Calculated properties

Compound & System & Functional & Remark & (+4/+2) charge transition level above the VBM of amorphous InGaZnO4 [eV] \\
\hline
N-decorated O vacancy near the interface of amorphous SiO2 on amorphous InGaZnO4 & 2.2 Å into the amorphous InGaZnO4 from interface 1 & TASK & one site in one model; the glass itself may hold the carrier; a nearby site is lower; a lower state of another sort isn't counted; includes a wider rearrangement of the stack; an unsure charge correction; the same calculation in HSE06 missed its lab check & 0.42 \\